DFT results

Li2Mo3Ir15 (Cmcm), no spin; r²SCAN; energy of formation -0.25 eV per atom
KInCl2F2 (Cmcm); r²SCAN; net moment 0.00 μB per atom
CaMgCu2As2 (Pnnm); r²SCAN; net moment 0.00 μB per atom
BeGa2S4 (I-4); r²SCAN; volume 19.2 Å³ per atom
Cd3UO6 (P21/c); r²SCAN (remark: without LO-TO splitting); top optical phonon 701 cm⁻¹
Ti3Mo2In (P4/mmm); PET-OMAD, harmonic (on a structure that the potential relaxed and DFT didn't); lowest optical phonon at Γ (negative if imaginary) by a learned potential 75 cm⁻¹; highest phonon at Γ without the LO shift by a learned potential 294 cm⁻¹; lowest phonon among the waves that double the cell (negative if imaginary) by a learned potential 31 cm⁻¹; most imaginary phonon (negative, or 0 if there is none) by a learned potential 0 cm⁻¹; top of the phonon spectrum by a learned potential 294 cm⁻¹; mean phonon frequency by a learned potential 174 cm⁻¹
LuNiSi2P (Cmmm); r2SCAN, from the Fermi surface; mean plasma frequency 4.71 eV
K2Cd3Tl (R-3m); r²SCAN; width of the hyperbolic range of photon energy 0.00 eV; chroma C* 3; lightness L* 89; redness a* -1; yellowness b* 3; least plasma energy over polarisations 4.07 eV
Mn2PdH (I-4m2); r²SCAN (remark: the magnetic order is undecided); net moment 2.04 μB per atom
HoPdPt4 (F-43m); a learned potential, quasi-harmonic to first order, on a structure that the potential relaxed and DFT didn't; thermal expansion along c at 300 K by a learned potential 9.7 10⁻⁶/K
Yb2AlGe2 (P4/mbm); r²SCAN; bulk modulus 70 GPa
CaCS3 (R-3c); HSE; net moment 0.00 μB per atom
Ba2GaBi (Amm2); r²SCAN; volume 38.7 Å³ per atom
K3Li(SO4)2 (P-3m1); r²SCAN; electronic permittivity 2.34; lowest optical vibration 46 cm⁻¹; highest vibration at Γ, with the longitudinal shift 1238 cm⁻¹
M-type yttrium orthotantalate; r2SCAN, of the electrons alone, at long wavelengths; birefringence 0.120; refractive index 2.075
NaAlSiO4 (I-4); r²SCAN; largest coupling of a longitudinal thickness vibration 6.8 %; largest longitudinal piezoelectric strain coefficient 8.4 pC/N; largest longitudinal piezoelectric stress coefficient 0.62 C/m²; largest transverse coefficient e31,f of a clamped film 0.98 C/m²; largest longitudinal piezoelectric voltage coefficient 145.3 mV m/N; largest harvesting figure e31,f²/ε 14.9 GPa
YPd2Si (Pnma); r²SCAN; spin polarisation of the current, negative for the minority spin 0.0 %; lowest plasma frequency of any direction 1.90 eV; highest plasma frequency of any direction 2.94 eV; resistivity times mean free path 30.2 10⁻¹⁶ Ω m²; resistivity times mean free path, along the best axis 21.4 10⁻¹⁶ Ω m²; resistivity times mean free path, along the worst axis 48.6 10⁻¹⁶ Ω m²
CsHgScSe3 (Pnma); r2SCAN, of the electrons alone, at long wavelengths; birefringence 0.654; refractive index 2.519
LaNiCdH2 (P63/mmc); r²SCAN; energy of formation -0.42 eV per atom
CsKV2S6 (P1); HSE; calculated least direct gap 1.66 eV
RbAlH4 (F-43m); r²SCAN; energy of formation -0.17 eV per atom
TbNi2H6 (P4/mmm); r²SCAN; density 6.09 g/cm³; energy above competing phases 140 meV/atom; states at Fermi level 0.22 per eV per atom
NaOs2P2 (I4/mmm); r²SCAN; density 9.89 g/cm³; energy above competing phases 35 meV/atom; cohesive energy 5.23 eV/atom; states at Fermi level 0.50 per eV per atom
SrAu3Ge (P4/nmm); r²SCAN; share of sunlight that a flat surface absorbs 38 %; plasmonic quality −ε1/ε2 at 300 nm 0.28; reflectance at 300 nm 40 %; transmittance of daylight through a film 10 nm thick 30 %